Simulation summary

| Formula | Symmetry | Method | Remark | Result |
|---|---|---|---|---|
| half-Heusler LiZnAs | - | DFT-PBE | - | cell volume per atom 18 Å³ per atom |
| rhombohedral ZnPtO3 | R-3 | r²SCAN+rVV10 | - | density 9.55 g/cm³; signed distance to the hull of all other phases (positive above) 28 meV atom⁻¹; cohesive energy of the solid 4.32 eV atom⁻¹ |
| Tl2SnS3 | Cmc21 | DFT (r2SCAN) | - | total magnetic moment per atom 0.0 μB per atom |
| cubic LiMnNiSn | F-43m | DFT-PBE | - | total magnetic moment per atom 1.0 μB per atom |
| rhombohedral LiMnF3 | R3c | DFT-PBE | - | maximum local moment m_max 4.14 μ_B; μ_0M_s 0.00 T; energy gain of the FM state over the most stable alternative spin configuration -44 meV per magnetic atom |
| trigonal RbK2TbV2O8 | P-3m1 | r²SCAN+rVV10 | 4f levels left out | theoretical direct band gap 3.90 eV |
| trigonal CeAl2Si2 | P-3m1 | DFT (r2SCAN) | - | density 3.92 g/cm³; signed distance to the hull of all other phases (positive above) -1 meV atom⁻¹; cohesive energy of the solid 4.52 eV atom⁻¹; electronic DOS g(EF) 0.47 per eV per atom |
| monoclinic CsMo3Te6 | P21/m | r²SCAN+rVV10 | - | cell volume per atom 33 Å³ per atom |